{"compound": "YInO3", "space_group": "P63cm", "system": "Lu substituting for Y (site 2 of 2), 1 in 6", "method": "PBEsol", "a-axis lattice constant [Å]": 6.255, "unit-cell edge length c [Å]": 12.22, "⟨d⟩ from the doped site to its 7 NNs [Å]": 2.309, "volume change per atom [%]": -0.502}